{"formula": "In₂SrY₃ (110) surface", "sg": "Pmc2₁, orthorhombic", "case": "film thickness 9.3 Å", "xc": "optPBE-vdW", "remark": "doubtful: it includes the strain energy of another functional's geometry", "surface energy [J/m2]": 1.02}
{"formula": "AlBaFSi", "sg": "P4/nmm, tetragonal", "case": "neutral Si vacancy defect, 32-atom supercell, referenced to the pure elements", "xc": "SevenNet-0 (machine-learned potential)", "defect formation energy [eV]": 1.10}
{"formula": "Al₄As₆BIn", "sg": "P3m1, trigonal", "case": "substitutional Ge impurity at the As site (site 4 of 6), on 1 of 24 sublattice sites", "xc": "PBE0-1/3", "theoretical widest gap near the Fermi level [eV]": 0.387, "theoretical gap between filled and empty levels [eV]": 0.000}
{"formula": "CrV₄", "sg": "R-3m, rhombohedral", "xc": "r²SCAN", "density of states within about 0.4 eV of the Fermi level [states/eV per atom]": 1.271}
{"formula": "Se₆SnTaZr", "sg": "Cm, monoclinic", "xc": "HSE06+D3(BJ)", "theoretical band gap [eV]": 0.00}
{"formula": "NiPt₂", "sg": "I4₁/amd, tetragonal", "xc": "r²SCAN+rVV10", "volume [Å³/atom]": 13.8}
{"formula": "Ag₂Pt₃ (0001) surface", "sg": "P-3m1, trigonal", "case": "film thickness 11.8 Å", "xc": "r²SCAN", "surface energy [J/m2]": 1.10}
{"formula": "AgBrSrTe", "sg": "P4/nmm, tetragonal", "xc": "SCAN", "theoretical band gap [eV]": 1.55}
{"formula": "Co₃SiTa₂", "sg": "P6₃/mmc, hexagonal", "xc": "r²SCAN", "density of states within about 0.4 eV of the Fermi level [states/eV per atom]": 0.928}
{"formula": "lead ferrotantalate (100) surface", "sg": "I4/m, tetragonal", "case": "film thickness 8.4 Å", "xc": "r²SCAN+rVV10", "remark": "not the ground state; doubtful: it includes the strain energy of another functional's geometry", "surface energy [J/m2]": 1.34}
{"formula": "HgZn2Te3", "sg": "Imm2", "case": "(010) surface, 13.2 Å film", "xc": "HSE", "theoretical band gap [eV]": 1.75}
{"formula": "lanthanum orthoferrite (11-20) surface", "sg": "R-3c, rhombohedral", "case": "film thickness 10.9 Å", "xc": "HSE", "remark": "doubtful", "electron affinity [eV]": 3.62}